Calculated properties

Formula	Symmetry	Method	⟨V<sub>Bader</sub>⟩(Ni) [Å3]	⟨V<sub>Bader</sub>⟩(Pt) [Å3]	⟨V<sub>Bader</sub>⟩(Zn) [Å3]
NiPtZn2	Pmmn	r2SCAN meta-GGA	11.8	19.0	10.6